Formula & Symmetry & System & Theory & Remark & Result \\
\hline
SnIn2GeTe4 & P2/m & neutral Ge antisite on the In site (site 2 of 2), 32-atom cell, from the pure elements & r2SCAN+rVV10+SOC & - & formation energy 0.7 eV \\
Al5Co2 & P6_3/mmc & Cu replacing Al (next to 6 Al and 6 Co), 1 in 20 & HISS & - & density of states within about 0.4 eV of the Fermi level 0.264 states/eV per atom \\
GaPt2CaSi & Cmme & Zn replacing Pt (5-fold site), 1 in 12 & PBEsol & - & density of states within about 0.4 eV of the Fermi level 0.488 states/eV per atom \\
Ta2MgSe2S2 & Pnnm & - & r2SCAN & - & volume 19 Å³ per atom \\
BeP2 & C2/c & - & HISS & - & calculated smallest direct gap 2.038 eV \\
In5RhYb & P4/mmm & neutral C interstitial, 28-atom cell, from the pure elements & r2SCAN+SOC & doubtful: it includes the strain energy of another functional's geometry & formation energy 2.0 eV \\
AlAg3Au4 & P4/mmm & - & TM & - & density of states within about 0.4 eV of the Fermi level 0.278 states/eV per atom \\
Co6TiSi5 & P2/m & neutral Si-site vacancy (12-fold site), 48-atom cell & HSE06 & - & density of states within about 0.4 eV of the Fermi level 0.199 states/eV per atom; spin polarisation near the Fermi level 40.38 %; largest spin moment on one atom 1.242 μB \\
PtSe2Br2 & - & freestanding sheet & TASK & - & ionization potential 6.3 eV \\
HfRu2Ge & Fm-3m & Pb substituting for Ge, 1 in 8 & r2SCAN & - & substitution energy 1.7 eV \\
WNbTiN3 & P-6 & neutral Ti-site vacancy, 36-atom cell, from the pure elements & HSE06 & doubtful: it includes the strain energy of another functional's geometry & formation energy 5.6 eV \\
CoRh7 & Fm-3m & Ag replacing Rh (next to 12 Rh), 1 in 28 & PBEsol & not the ground state; doubtful & net spin moment of the cell 12.92 μB \\
TiGaCr3Se8 & R3m & neutral native Se interstitial, 26-atom cell, from the pure elements & r2SCAN & - & formation energy 2.1 eV \\
CoRb2S2 & Ibam & - & HSE06 & not the ground state & calculated widest gap near the Fermi level 2.833 eV; calculated gap between filled and empty levels 2.833 eV; largest spin moment on one atom 2.595 μB \\
PtLaI & P-3m1 & freestanding sheet, 2 layers & r2SCAN+rVV10 & - & electron affinity 3.9 eV \\
AgSc2Si2 & P4/mbm & - & LDA & - & density of states within about 0.4 eV of the Fermi level 0.496 states/eV per atom \\
1T-hafnium ditelluride & P-3m1 & freestanding sheet, 3 layers & LDA & doubtful & work function 5.0 eV \\
Cu4MnZr & F-43m & - & r2SCAN & - & formation energy -0.1 eV per atom \\
AlLiSi2O6 & C222 & - & HSE06 & - & calculated band gap 6.8 eV \\
NbHf3C2Si2 & P3m1 & - & r2SCAN & - & volume 15 Å³ per atom \\
Ga3NAsSb & Cm & neutral Ga-site vacancy (site 1 of 3), 36-atom cell & HSE06 & - & density of states within about 0.4 eV of the Fermi level 0.131 states/eV per atom \\
BiTeS & C2/m & (110) surface, 4.1 Å film & r2SCAN & - & ionization potential 4.1 eV \\
Ag3BiSe4 & Pmn21 & - & HSE12s & - & density of states within about 0.4 eV of the Fermi level 0.205 states/eV per atom \\
IrZrBa & P4/nmm & - & PBEsol & - & calculated band gap 0.0 eV \\